## Sn-on-In substitutional defect near the amorphous HfO2/amorphous In2O3 heterointerface, distance from interface 1 into the amorphous In2O3: 0.3 Å
TASK results
remark: one site in one model; shallow levels aren't counted
stable charge state q for any EF in the a-In2O3 gap: 1 e